Calculations on Al_Se in CdK2O6Se2 (R-3m) (site fraction 1/8) with DFT (PBEsol) yield a total spin moment ms of the cell of 1 Bohr magnetons and a maximum site-projected spin moment of 0.155 Bohr magnetons.

Calculations on a neutral Zn vacancy in ZnCr2O4 (Fd-3m) (28-atom cell) with DFT (PBE) (remark: not the ground state) yield a total spin moment ms of the cell of 22 Bohr magnetons and a maximum site-projected spin moment of 2.906 Bohr magnetons.

With DFT (PBE), we obtain for Ru_Co in FeSi-type cobalt monogermanide (site fraction 1/16) (remark: doubtful) a total spin moment ms of the cell of 0.167 Bohr magnetons and a maximum site-projected spin moment of 0.029 Bohr magnetons.

Calculations on V_Bi^0 in tetragonal bismuth(III) oxybromide (P4/nmm) (24-atom supercell) with HSEsol (remark: doubtful) yield a total spin moment ms of the cell of 3 Bohr magnetons.

Calculations on V_Si^0 (site 2 of 3) in open-framework elemental silicon (Si24) (Cmcm) (36-atom supercell) with DFT (r2SCAN) yield a total spin moment ms of the cell of 2 Bohr magnetons and a maximum site-projected spin moment of 0.209 Bohr magnetons.

Calculations on Cl substituting for O (6-fold site) in Sr2HfRuO6 (I4/m) (16.7% Cl) with DFT (PBEsol) yield a total spin moment ms of the cell of 0.847 Bohr magnetons and a maximum site-projected spin moment of 0.612 Bohr magnetons.

Calculations on N_O (site 4 of 4) in Ge2O8PbSi (C2) (12.5% N-doped) with RPBE yield a total spin moment ms of the cell of 1 Bohr magnetons and a maximum site-projected spin moment of 0.633 Bohr magnetons.

With DFT (PBE), we obtain for Si_N in Al4AsN3 (P-43m) (site fraction 1/12) (remark: doubtful) a total spin moment ms of the cell of 0.259 Bohr magnetons and a maximum site-projected spin moment of 0.017 Bohr magnetons.

With PBE+D3(BJ), we obtain for As_Se in 2H-tungsten(IV) selenide (+4.5% (0001) epitaxial strain, dopant fraction 1/16) (remark: doubtful) a total spin moment ms of the cell of 0.094 Bohr magnetons and a maximum site-projected spin moment of 0.012 Bohr magnetons.

Calculations on In_Si in C2SiZr (R3m) (site fraction 1/7) with AM05 (remark: doubtful) yield a total spin moment ms of the cell of 0.133 Bohr magnetons and a maximum site-projected spin moment of 0.007 Bohr magnetons.

With DFT (PBEsol), we obtain for Pb_Ga in ordered Al0.5Ga0.5N (P3m1) (site fraction 1/9) a total spin moment ms of the cell of 0.924 Bohr magnetons and a maximum site-projected spin moment of 0.164 Bohr magnetons.

With rev-vdW-DF2, we obtain for Fe_Hf in HfS4Sn (P-3m1) (site fraction 1/4) a total spin moment ms of the cell of 1.999 Bohr magnetons and a maximum site-projected spin moment of 1.826 Bohr magnetons.

Calculations on Nb_Hf (site 2 of 2) in Hf2S3Se3Zr (P3m1) (12.5% Nb-doped) with DFT (PBEsol) yield a total spin moment ms of the cell of 1 Bohr magnetons and a maximum site-projected spin moment of 0.610 Bohr magnetons.

With DFT (PBEsol), we obtain for Sb substituting for Si (site 5 of 5) in GeSi5N8 (Pm) (20% Sb) (remark: doubtful: the moment doesn't fit the electron count, so bands are partly filled on this k-mesh) a total spin moment ms of the cell of 0.723 Bohr magnetons and a maximum site-projected spin moment of 0.189 Bohr magnetons.

Calculations on F substituting for O (next to 1 Hf and 2 Zr) in HfZrO4 (I-4m2) (25% F) with DFT (PBEsol) (remark: doubtful: the moment doesn't fit the electron count, so bands are partly filled on this k-mesh) yield a total spin moment ms of the cell of 0.858 Bohr magnetons and a maximum site-projected spin moment of 0.316 Bohr magnetons.

With DFT (PBEsol), we obtain for O_N (site 4 of 8) in ordered Sn0.5Si2.5N4 (Pm) (6.25% O-doped) a total spin moment ms of the cell of 0.957 Bohr magnetons and a maximum site-projected spin moment of 0.245 Bohr magnetons.

Calculations on V_Sn^0 (site 2 of 2) in Ge2HfO16SiSn4 (Fmmm) (24-atom supercell) with DFT (PBE) yield a total spin moment ms of the cell of 3.995 Bohr magnetons and a maximum site-projected spin moment of 0.427 Bohr magnetons.

Calculations on In substituting for Sn in ZnSnO3 (C2/m) (1 in 6) with DFT (PBEsol) yield a total spin moment ms of the cell of 1 Bohr magnetons and a maximum site-projected spin moment of 0.118 Bohr magnetons.

Calculations on F substituting for O in SrCu2O2 (I41/amd) (12.5% F) with DFT (PBE) yield a total spin moment ms of the cell of 0.931 Bohr magnetons and a maximum site-projected spin moment of 0.130 Bohr magnetons.

Calculations on P_Se (site 2 of 3) in ordered Mg0.5Hg0.5Te0.25Se0.75 (R3m) (site fraction 1/12) with DFT (PBEsol) (remark: doubtful: the moment doesn't fit the electron count, so bands are partly filled on this k-mesh) yield a total spin moment ms of the cell of 0.542 Bohr magnetons and a maximum site-projected spin moment of 0.059 Bohr magnetons.

With DFT (PBEsol), we obtain for Te_Sb^0 in a sheet of SbScSeTe2 (35-atom supercell) a total spin moment ms of the cell of 1 Bohr magnetons and a maximum site-projected spin moment of 0.189 Bohr magnetons.

With DFT (PBE), we obtain for V_P^0 in Al2NP (R3m) (28-atom supercell) a total spin moment ms of the cell of 0.926 Bohr magnetons and a maximum site-projected spin moment of 0.121 Bohr magnetons.

With r2SCAN+rVV10, we obtain for Lu_i^0 in LuO7ScSi2 (C2) (33-atom supercell) a total spin moment ms of the cell of 1 Bohr magnetons and a maximum site-projected spin moment of 0.161 Bohr magnetons.

With hybrid DFT (HSE06), we obtain for N_C (site 2 of 3) in moissanite-6H (carborundum) (site fraction 1/24) (remark: doubtful) a total spin moment ms of the cell of 0.500 Bohr magnetons and a maximum site-projected spin moment of 0.008 Bohr magnetons.